Calculated properties

O vacancy near the interface of monoclinic-phase HfO2(001) on an amorphous SiO2 layer, 1.9 Å into the amorphous SiO2 from interface 2, at a site bonded to 2 Si
functional: r²SCAN
remark: one site in one model; a metastable level in HSE06; a nearby site is lower; a lower state of another sort isn't counted; the same calculation in HSE06 missed its lab check
transition level above valence band of monoclinic HfO2 (+2/+1): 3.00 eV